First-principles data

[PBEsol on r²SCAN geometries] GaSb (space group F-43m, No. 216), twin lamella with a thickness of 3d (d = interplanar spacing) on (111), both faces together: step in an electron's potential energy across the fault (going towards the cation face) = -0.017 eV
[PBEsol on r²SCAN geometries] InN (space group P6_3mc, No. 186), intrinsic I2 fault on the (0001) plane, under 3% tensile strain along the plane's normal, counting the work against that constant stress: step in an electron's potential energy across the fault (going towards the cation face) = -0.120 eV
[PBEsol on r²SCAN geometries] InP (space group F-43m), coherent twin boundary on (111), a rotation twin, under 2% tensile biaxial strain in the plane: step in an electron's potential energy across the fault (going towards the cation face) = 0.022 eV
[HSE06 on r²SCAN geometries] AlSb (space group F-43m), coherent twin boundary on (111), a rotation twin, under 3% tensile strain along the plane's normal, counting the work against that constant stress: step in an electron's potential energy across the fault (going towards the cation face) = 0.002 eV
[PBEsol on r²SCAN geometries] SiC (space group P6_3mc, No. 186), stacking fault denoted (4,3) in Zhdanov's notation, lying in the (0001) plane, 6H polytype, Zhdanov numbers counted towards the Si face: step in an electron's potential energy across the fault (going towards the cation face) = -0.044 eV
[PBEsol on r²SCAN geometries] AlN (space group F-43m, No. 216), four-layer hexagonal inclusion on (111), both faces together: step in an electron's potential energy across the fault (going towards the cation face) = 0.959 eV
[PBEsol on r²SCAN geometries] InSb (space group F-43m, No. 216), ISF lying in the (111) plane: step in an electron's potential energy across the fault (going towards the cation face) = -0.004 eV
[LDA on r²SCAN geometries] BeO (space group P6_3mc, No. 186), I3 (T2) fault on the (0001) plane: step in an electron's potential energy across the fault (going towards the cation face) = -0.267 eV
[LDA on r²SCAN geometries] InAs (space group F-43m, No. 216), coherent (111) twin boundary, a rotation twin: step in an electron's potential energy across the fault (going towards the cation face) = 0.008 eV
[PBEsol on r²SCAN geometries] BN (space group F-43m), intrinsic stacking fault on (111), under 2% tensile biaxial strain in the plane: step in an electron's potential energy across the fault (going towards the cation face) = 0.113 eV
[LDA on r²SCAN geometries] CdTe (space group F-43m, No. 216), coherent (111) twin boundary, a rotation twin, under 2% compressive biaxial strain in the plane: step in an electron's potential energy across the fault (going towards the cation face) = -0.004 eV
[PBEsol on r²SCAN geometries] GaN (space group P63mc), I1 stacking fault on (0001), under 3% tensile strain along the plane's normal, counting the work against that constant stress: step in an electron's potential energy across the fault (going towards the cation face) = -0.062 eV
[PBEsol on r²SCAN geometries] ZnTe (space group F-43m, No. 216), ISF lying in the (111) plane, under 3% compressive strain along the plane's normal, counting the work against that constant stress: step in an electron's potential energy across the fault (going towards the cation face) = -0.028 eV
[PBEsol on r²SCAN geometries] CdSe (space group P6_3mc, No. 186), growth-type intrinsic stacking fault (I1) on (0001): step in an electron's potential energy across the fault (going towards the cation face) = -0.022 eV
[LDA on r²SCAN geometries] BAs (space group F-43m, No. 216), ISF lying in the (111) plane, under 3% compressive strain along the plane's normal, counting the work against that constant stress: step in an electron's potential energy across the fault (going towards the cation face) = -0.084 eV
[LDA on r²SCAN geometries] GaAs (space group F-43m, No. 216), coherent (111) twin boundary, a rotation twin: step in an electron's potential energy across the fault (going towards the cation face) = -0.004 eV
[LDA on r²SCAN geometries] ZnSe (space group F-43m, No. 216), ISF lying in the (111) plane, under 3% tensile strain along the plane's normal, counting the work against that constant stress: step in an electron's potential energy across the fault (going towards the cation face) = 0.000 eV
[LDA on r²SCAN geometries] BP (space group F-43m), twin lamella three spacings thick on (111), both faces together: step in an electron's potential energy across the fault (going towards the cation face) = -0.098 eV
[PBEsol on r²SCAN geometries] ZnS (space group P6_3mc, No. 186), intrinsic I2 fault on the (0001) plane: step in an electron's potential energy across the fault (going towards the cation face) = -0.016 eV
[LDA on r²SCAN geometries] AlP (space group F-43m, No. 216), coherent (111) twin boundary, a rotation twin: step in an electron's potential energy across the fault (going towards the cation face) = 0.030 eV